SnZnAu2Te4 (I-42m) by DFT-PBEsol → volumetric mass density 7.313 g/cm3, mean NN distance 2.688 angstrom, unit-cell edge length a 6.280 angstrom, length of lattice vector c 12.53 angstrom, mean bond length between the Te site and its 4 nearest neighbours 2.719 angstrom
HgZnSiTe4 (I-4) by DFT-PBE → volumetric mass density 5.702 g/cm3, mean NN distance 2.616 angstrom, unit-cell edge length a 6.403 angstrom, length of lattice vector c 11.43 angstrom, mean bond length between the Te site and its 3 nearest neighbours 2.705 angstrom
CdGa5 (P-6m2) by DFT-PBEsol → volumetric mass density 6.914 g/cm3, mean NN distance 2.924 angstrom, unit-cell edge length a 2.924 angstrom, length of lattice vector c 14.96 angstrom, mean bond length between the Cd site and its 12 nearest neighbours 3.036 angstrom
TaVO4 (Cmmm) by DFT-PBE → volumetric mass density 7.256 g/cm3, mean NN distance 2.003 angstrom, unit-cell edge length a 6.617 angstrom, lattice parameter b 6.742 angstrom, length of lattice vector c 3.035 angstrom, mean bond length between the V site and its 6 nearest neighbours 2.022 angstrom